First-principles data

With r2SCAN+rVV10, we obtain for δ-Ni2Si (100) on monoclinic yttrium orthosilicate (20-1) a shortest interatomic distance across the interface of 1.73 Å and an interfacial dipole of 1.60 eV.
With r2SCAN, we obtain for Mg3Ti on amorphous ZrO2 (remark: a learned potential made the glass; this method failed a lab check: effective work function on HfO₂) an effective work function of 3.57 eV.
Calculations on fcc silver (111) on tetragonal digallium pentatelluride (100), lattice match 3 with r2SCAN+rVV10 (remark: this method failed a lab check: work of separation) yield a work of separation (WoS) of 0.900 J/m^2.
With r2SCAN+rVV10, we obtain for orthorhombic thorium diselenide (001) on rhombohedral zinc carbonate (10-14) a work of separation (WoS) of 0.877 J/m^2, a shortest interatomic distance across the interface of 2.44 Å and an interfacial dipole of -0.139 eV.